DFT results

Task: estimate the r2SCAN on HSE06 geometries result for a nitrogen–scandium defect pair (N_i–Sc_Al) in wurtzite aluminum nitride (charge +2, spin 1/2, about Cs symmetry, nucleus: N with 4 Al at 1.83 to 1.91 Å, 2.91 Å from the atom with the most spin, mean of 2 alike) (remark: in a test radical the isotropic part was over 25% off the all-electron value).
Answer: ¹⁴N isotropic hyperfine coupling constant 2.52 MHz and ¹⁴N anisotropic hyperfine constant b (A∥ = a + 2b) 0.72 MHz

Q: What does r2SCAN on HSE06 geometries give for interstitial H next to interstitial H in BN [F-43m] (charge +1, spin 1/2, about C3v symmetry, nucleus: N with 4 B at 1.51 to 1.58 Å, 2.01 Å from the atom with the most spin, mean of 3 alike) (remark: this charge is never the stable one; in a test radical the isotropic part was over 25% off the all-electron value)?
A: The ¹⁴N isotropic hyperfine coupling constant is 7.28 MHz and the ¹⁴N anisotropic hyperfine constant b (A∥ = a + 2b) is 2.73 MHz.

Task: estimate the DD-PBE0 on HSE06 geometries result for a nitrogen–iron defect pair (N_i–Fe_Ga) in wurtzite gallium nitride (charge 0, spin 2, about Cs symmetry, nucleus: N with 3 Ga at 1.92 to 1.95 Å and 1 Fe at 1.99 Å, 1.99 Å from the atom with the most spin, mean of 2 alike).
Answer: ¹⁴N isotropic hyperfine coupling constant 5.03 MHz, ¹⁴N anisotropic hyperfine constant b (A∥ = a + 2b) 0.92 MHz, ¹⁴N quadrupole coupling constant e²qQ/h -0.67 MHz and Voronoi atomic spin population ρ 0.118 electrons

Q: What does DD-PBE0 on HSE06 geometries give for selenium at the nitrogen position in β-silicon nitride (charge +2, spin 1/2, on the N site with 3 Si at a mean 1.73 Å, about C3h symmetry, nucleus: N with 3 Si at 1.73 Å, 5.76 Å from the atom with the most spin, mean of 2 alike)?
A: The ¹⁴N isotropic hyperfine coupling constant is 0.72 MHz, the ¹⁴N anisotropic hyperfine constant b (A∥ = a + 2b) is 0.70 MHz, the ¹⁴N quadrupole coupling constant e²qQ/h is -2.11 MHz and the Voronoi atomic spin population ρ is 0.012 electrons.